First-principles data

formula & symmetry & case & functional & calculated E_gap [eV] \\
\hline
AlLa6Sb2 & - & (10-10) thin film, roughly 7 angstroms thick, using the ordered phase's crystallographic axes, outermost lanthanum atoms replaced by yttrium & HSE06 & 0.0 \\
AlGa2Ta & I4/mmm, No. 139 & - & PBEsol & 0.0 \\